When iron replacing copper in Mg₅CuO₆ [No. 12] (1 in 4) is calculated with PBEsol+DMFT, the largest lasting moment of a d shell in the paramagnet is 3.783 μB and the largest instantaneous moment of a d shell is 3.808 μB.
We ran r2SCAN on Pt substituting for Cu in Au3Cu2 [I4/mmm] (1 in 10) and found that its density of states within about 0.4 eV of the Fermi level is 0.270 states/eV per atom.
We ran vdW-DF-cx on a neutral Ru-on-Sb antisite in Mg2RuCoSb2 [C2/c] (24-atom cell, from the pure elements) (remark: doubtful: it includes the strain energy of another functional's geometry) and found that its defect formation energy is 2.5 eV.
When a neutral aluminum-on-zinc antisite defect in Mg₆ZnAl [No. 187] (48-atom cell, from the pure elements) is calculated with MACE-MPA-0 (machine-learned potential), the defect formation energy is 0.2 eV.
When the TiTaNbIr (110) surface [No. 216] (11.2 Å film) is calculated with LDA (remark: doubtful: it includes the strain energy of another functional's geometry), the surface energy is 3.0 J/m2.
When Hf₂Zr₂NbS₁₀ [No. 156] is calculated with r2SCAN+D3(BJ), the lattice constant a is 3.599 Å and the lattice constant c is 29.29 Å.
We ran SevenNet-0 (machine-learned potential) on MnSbO₄ [No. 13] and found that its volume is 12 Å³/atom.
When the (001) surface of Ni3Ge4 [C2/m] (9.3 Å film) is calculated with HSE06, the calculated band gap is 0.0 eV.
When the NaO (110) surface [No. 64] (8.6 Å film) is calculated with N12-SX, the electron affinity is 1.1 eV.
We ran LDA on a (100) film of YPd2Ga (about 7 Å thick, with In for the outermost Ga) and found that its work function is 4.6 eV.
When Hf₇ZrV₆Fe₆W₄ [No. 160] is calculated with MACE-MPA-0 (machine-learned potential), the shear modulus (Hill average) is 61.03 GPa, the Young's modulus (Hill average) is 163.3 GPa, the highest zone-centre vibration of the computed cell is 276.8 cm⁻¹, the energy of mixing from Zr4V3Fe3W2 and Hf4V3Fe3W2 in the R-3m structure is -0.326 meV/atom, the Poisson's ratio (Hill average) is 0.338 and the longitudinal speed of sound in a polycrystal is 4.628 km/s.
When a neutral calcium vacancy in BaCaMgAu₂ [No. 119] (25-atom cell) is calculated with HISS, the density of states within about 0.4 eV of the Fermi level is 0.485 states/eV per atom.
We ran LDA on Bi3As5Te6 [Pm] and found that its energy of formation is 0.0 eV/atom.
We ran HSE06 on lead replacing molybdenum (site 2 of 4) in W₃Mo₅ [No. 99] (1 in 20) and found that its density of states within about 0.4 eV of the Fermi level is 0.376 states/eV per atom.
When the InSnSb (112̄0) surface [No. 186] (8.5 Å film) is calculated with SOGGA, the density of states within about 0.2 eV of the Fermi level is 0.341 states/eV per atom.
When BaCd [No. 51] is calculated with BEEF-vdW, the volume is 39 Å³/atom.
We ran SevenNet-0 (machine-learned potential) on a neutral rhodium vacancy in RhCuAl₂ [No. 225] (32-atom cell, from the pure elements) and found that its defect formation energy is 1.9 eV.
We ran r2SCAN on the LuLaO₂ (112̄0) surface [No. 166] (6.7 Å film) and found that its mean distance to the nearest neighbour is 2.288 Å, its distance between the film's outermost nuclei is 5.400 Å and its shortest distance between two atoms is 2.159 Å.
We ran LDA on molybdenum replacing titanium (site 1 of 3) in Ti₅Si [No. 65] (1 in 30) and found that its density of states within about 0.4 eV of the Fermi level is 1.335 states/eV per atom.
When AsP [No. 10] is calculated with optB88-vdW (remark: doubtful), the mean Fermi velocity is 4.803 10⁵ m/s.
We ran r2SCAN on palladium replacing beryllium in BeTe [No. 216] (1 in 27) (remark: doubtful) and found that its net spin moment of the cell is 2 μB.
We ran r2SCAN on Fe₅Co₃Pd₂ [No. 123] and found that its density of states within about 0.2 eV of the Fermi level is 0.524 states/eV per atom, its spin polarisation near the Fermi level is -53.43 %, its shear modulus (Hill average) is 89.26 GPa, its Young's modulus (Hill average) is 230.7 GPa, its elastic constant C11 is 290.4 GPa and its elastic constant C12 is 99.82 GPa.
When niobium replacing tantalum in TaV₂Si₆ [No. 21] (1 in 4) is calculated with r2SCAN, the lattice constant a is 4.652 Å, the lattice constant b is 7.983 Å, the lattice constant c is 6.405 Å, the mean distance from the doped site to its 10 nearest neighbours is 2.637 Å and the change in volume per atom is 0.081 %.
When Sr substituting for Ba in BaRhCu2 [R3m] (1 in 8) is calculated with r2SCAN, the substitution energy is 0.0 eV.